First-principles data

compound	system	theory	remark	result
neon–hafnium neutral-atom pair in isolation	lowest state found, E(AB) − E(A) − E(B)	scalar-relativistic PBE0	not checked against measurements	energy relative to the separated atoms at R = 0.6 Å 570.0 eV; energy relative to the separated atoms at R = 0.7 Å 322.4 eV
strontium–tellurium neutral-atom pair in isolation	lowest state found, E(AB) − E(A) − E(B)	scalar-relativistic r²SCAN	not checked against measurements	energy relative to the separated atoms at R = 1.3 Å 81.84 eV; energy relative to the separated atoms at R = 1.4 Å 56.95 eV; energy relative to the separated atoms at R = 1.5 Å 39.87 eV; energy relative to the separated atoms at R = 1.6 Å 27.79 eV; energy relative to the separated atoms at R = 1.8 Å 12.96 eV; energy relative to the separated atoms at R = 2 Å 4.721 eV
rhodium–tellurium neutral-atom pair in isolation	lowest state found, E(AB) − E(A) − E(B)	scalar-relativistic CCSD(T)	not checked against measurements	energy relative to the separated atoms at R = 1.6 Å 15.66 eV; energy relative to the separated atoms at R = 1.8 Å 3.876 eV; energy relative to the separated atoms at R = 2 Å -0.675 eV; energy relative to the separated atoms at R = 2.2 Å -2.491 eV
an isolated pair of neutral V and Br atoms	lowest electronic state found, relative to the separate atoms	scalar-relativistic ωB97M-V	not checked against measurements	energy relative to the separated atoms at R = 2 Å -2.516 eV
neon–aluminum neutral-atom pair in isolation	lowest state found, E(AB) − E(A) − E(B)	scalar-relativistic ωB97M-V	not checked against measurements	energy relative to the separated atoms at R = 2.6 Å 0.107 eV; energy relative to the separated atoms at R = 2.8 Å 0.047 eV; energy relative to the separated atoms at R = 3 Å 0.015 eV
copper–molybdenum neutral-atom pair in isolation	lowest state found, E(AB) − E(A) − E(B)	scalar-relativistic LDA	not checked against measurements	energy relative to the separated atoms at R = 0.3 Å 7804.7 eV; energy relative to the separated atoms at R = 0.35 Å 5242.9 eV; energy relative to the separated atoms at R = 0.4 Å 3636.1 eV; energy relative to the separated atoms at R = 0.45 Å 2587.8 eV; energy relative to the separated atoms at R = 0.5 Å 1898.1 eV; energy relative to the separated atoms at R = 0.6 Å 1026.7 eV
phosphorus–iron neutral-atom pair in isolation	lowest state found, E(AB) − E(A) − E(B)	scalar-relativistic MP2	not checked against measurements	energy relative to the separated atoms at R = 1.3 Å 11.13 eV; energy relative to the separated atoms at R = 1.5 Å 4.010 eV; energy relative to the separated atoms at R = 1.6 Å 1.023 eV; energy relative to the separated atoms at R = 1.8 Å -1.294 eV
germanium–technetium neutral-atom pair in isolation	lowest state found, E(AB) − E(A) − E(B)	scalar-relativistic LDA	not checked against measurements	energy relative to the separated atoms at R = 0.3 Å 8652.3 eV; energy relative to the separated atoms at R = 0.35 Å 5801.2 eV; energy relative to the separated atoms at R = 0.4 Å 4015.9 eV; energy relative to the separated atoms at R = 0.45 Å 2893.0 eV; energy relative to the separated atoms at R = 0.5 Å 2113.4 eV; energy relative to the separated atoms at R = 0.6 Å 1105.9 eV
niobium–palladium neutral-atom pair in isolation	lowest state found, E(AB) − E(A) − E(B)	scalar-relativistic ωB97M-V	not checked against measurements	energy relative to the separated atoms at R = 0.3 Å 11100.7 eV; energy relative to the separated atoms at R = 0.35 Å 7611.2 eV; energy relative to the separated atoms at R = 0.4 Å 5305.8 eV; energy relative to the separated atoms at R = 0.45 Å 3739.7 eV; energy relative to the separated atoms at R = 0.5 Å 2724.1 eV; energy relative to the separated atoms at R = 0.6 Å 1553.6 eV
potassium–iridium neutral-atom pair in isolation	lowest state found, E(AB) − E(A) − E(B)	scalar-relativistic PBE0	not checked against measurements; lacks spin-orbit coupling, which matters here	energy relative to the separated atoms at R = 1 Å 139.6 eV; energy relative to the separated atoms at R = 1.1 Å 87.25 eV; energy relative to the separated atoms at R = 1.2 Å 54.84 eV; energy relative to the separated atoms at R = 1.3 Å 34.20 eV; energy relative to the separated atoms at R = 1.4 Å 20.92 eV; energy relative to the separated atoms at R = 1.5 Å 12.45 eV
bromine–iridium neutral-atom pair in isolation	lowest state found, E(AB) − E(A) − E(B)	scalar-relativistic PBE0	not checked against measurements	energy relative to the separated atoms at R = 0.35 Å 9187.7 eV; energy relative to the separated atoms at R = 0.4 Å 6308.9 eV; energy relative to the separated atoms at R = 0.45 Å 4451.2 eV; energy relative to the separated atoms at R = 0.5 Å 3172.4 eV; energy relative to the separated atoms at R = 0.6 Å 1662.1 eV; energy relative to the separated atoms at R = 0.7 Å 939.2 eV
palladium–antimony neutral-atom pair in isolation	lowest state found, E(AB) − E(A) − E(B)	scalar-relativistic Hartree-Fock	not checked against measurements	energy relative to the separated atoms at R = 0.8 Å 660.8 eV; energy relative to the separated atoms at R = 0.9 Å 416.7 eV; energy relative to the separated atoms at R = 1 Å 269.3 eV; energy relative to the separated atoms at R = 1.1 Å 177.2 eV; energy relative to the separated atoms at R = 1.2 Å 115.1 eV; energy relative to the separated atoms at R = 1.3 Å 73.48 eV
carbon–zirconium neutral-atom pair in isolation	lowest state found, E(AB) − E(A) − E(B)	scalar-relativistic PBE0	not checked against measurements	energy relative to the separated atoms at R = 0.4 Å 979.8 eV; energy relative to the separated atoms at R = 0.45 Å 708.8 eV; energy relative to the separated atoms at R = 0.5 Å 526.0 eV; energy relative to the separated atoms at R = 0.6 Å 305.8 eV; energy relative to the separated atoms at R = 0.7 Å 181.8 eV; energy relative to the separated atoms at R = 0.8 Å 106.6 eV
chromium–iridium neutral-atom pair in isolation	lowest state found, E(AB) − E(A) − E(B)	scalar-relativistic ωB97M-V	not checked against measurements	energy relative to the separated atoms at R = 0.3 Å 10210.9 eV; energy relative to the separated atoms at R = 0.35 Å 6795.6 eV; energy relative to the separated atoms at R = 0.4 Å 4619.6 eV; energy relative to the separated atoms at R = 0.45 Å 3229.7 eV; energy relative to the separated atoms at R = 0.5 Å 2323.5 eV; energy relative to the separated atoms at R = 0.6 Å 1268.0 eV
silicon–indium neutral-atom pair in isolation	lowest state found, E(AB) − E(A) − E(B)	scalar-relativistic Hartree-Fock	not checked against measurements	energy relative to the separated atoms at R = 0.25 Å 7432.6 eV; energy relative to the separated atoms at R = 0.3 Å 4944.9 eV; energy relative to the separated atoms at R = 0.35 Å 3445.0 eV; energy relative to the separated atoms at R = 0.4 Å 2426.6 eV; energy relative to the separated atoms at R = 0.45 Å 1744.3 eV; energy relative to the separated atoms at R = 0.5 Å 1287.0 eV
an isolated pair of neutral V and Xe atoms	lowest electronic state found, relative to the separate atoms	scalar-relativistic PBE0	not checked against measurements	energy relative to the separated atoms at R = 0.3 Å 7894.9 eV; energy relative to the separated atoms at R = 0.35 Å 5340.1 eV; energy relative to the separated atoms at R = 0.4 Å 3763.5 eV; energy relative to the separated atoms at R = 0.45 Å 2734.7 eV; energy relative to the separated atoms at R = 0.5 Å 2003.4 eV; energy relative to the separated atoms at R = 0.6 Å 1095.8 eV
germanium–zirconium neutral-atom pair in isolation	lowest state found, E(AB) − E(A) − E(B)	scalar-relativistic LDA	not checked against measurements	energy relative to the separated atoms at R = 0.7 Å 604.8 eV; energy relative to the separated atoms at R = 0.8 Å 360.9 eV; energy relative to the separated atoms at R = 0.9 Å 226.5 eV; energy relative to the separated atoms at R = 1 Å 145.7 eV; energy relative to the separated atoms at R = 1.1 Å 94.32 eV; energy relative to the separated atoms at R = 1.2 Å 60.90 eV
an isolated pair of neutral Tc atoms	lowest electronic state found, relative to the separate atoms	scalar-relativistic Hartree-Fock	not checked against measurements	energy relative to the separated atoms at R = 1.3 Å 41.17 eV; energy relative to the separated atoms at R = 1.4 Å 25.19 eV; energy relative to the separated atoms at R = 1.5 Å 16.01 eV; energy relative to the separated atoms at R = 1.6 Å 10.77 eV; energy relative to the separated atoms at R = 1.8 Å 6.119 eV; energy relative to the separated atoms at R = 2 Å 4.108 eV
calcium–palladium neutral-atom pair in isolation	lowest state found, E(AB) − E(A) − E(B)	scalar-relativistic ωB97M-V	not checked against measurements	energy relative to the separated atoms at R = 0.6 Å 931.0 eV; energy relative to the separated atoms at R = 0.7 Å 538.4 eV; energy relative to the separated atoms at R = 0.8 Å 311.8 eV; energy relative to the separated atoms at R = 0.9 Å 186.7 eV; energy relative to the separated atoms at R = 1 Å 115.4 eV; energy relative to the separated atoms at R = 1.1 Å 72.67 eV
gallium–platinum neutral-atom pair in isolation	lowest state found, E(AB) − E(A) − E(B)	scalar-relativistic Hartree-Fock	not checked against measurements	energy relative to the separated atoms at R = 0.35 Å 8368.6 eV; energy relative to the separated atoms at R = 0.4 Å 5709.3 eV; energy relative to the separated atoms at R = 0.45 Å 4027.1 eV; energy relative to the separated atoms at R = 0.5 Å 2893.8 eV; energy relative to the separated atoms at R = 0.6 Å 1514.5 eV; energy relative to the separated atoms at R = 0.7 Å 834.5 eV
oxygen–lanthanum neutral-atom pair in isolation	lowest state found, E(AB) − E(A) − E(B)	scalar-relativistic MP2	not checked against measurements; less sure, as one determinant describes the pair poorly	energy relative to the separated atoms at R = 0.3 Å 3297.5 eV
oxygen–vanadium neutral-atom pair in isolation	lowest state found, E(AB) − E(A) − E(B)	scalar-relativistic LDA	not checked against measurements	energy relative to the separated atoms at R = 0.4 Å 794.6 eV; energy relative to the separated atoms at R = 0.45 Å 580.1 eV; energy relative to the separated atoms at R = 0.5 Å 420.9 eV; energy relative to the separated atoms at R = 0.6 Å 219.7 eV; energy relative to the separated atoms at R = 0.7 Å 114.2 eV; energy relative to the separated atoms at R = 0.8 Å 59.89 eV
aluminum–cobalt neutral-atom pair in isolation	lowest state found, E(AB) − E(A) − E(B)	scalar-relativistic Hartree-Fock	not checked against measurements	energy relative to the separated atoms at R = 0.15 Å 11785.6 eV; energy relative to the separated atoms at R = 0.2 Å 6744.5 eV; energy relative to the separated atoms at R = 0.25 Å 4310.6 eV; energy relative to the separated atoms at R = 0.3 Å 2830.2 eV; energy relative to the separated atoms at R = 0.35 Å 1905.0 eV; energy relative to the separated atoms at R = 0.4 Å 1328.2 eV
nickel–rhodium neutral-atom pair in isolation	lowest state found, E(AB) − E(A) − E(B)	scalar-relativistic Hartree-Fock	not checked against measurements	energy relative to the separated atoms at R = 1.3 Å 32.81 eV; energy relative to the separated atoms at R = 1.4 Å 22.18 eV; energy relative to the separated atoms at R = 1.5 Å 14.92 eV; energy relative to the separated atoms at R = 1.6 Å 10.26 eV; energy relative to the separated atoms at R = 1.8 Å 4.783 eV; energy relative to the separated atoms at R = 2 Å 2.214 eV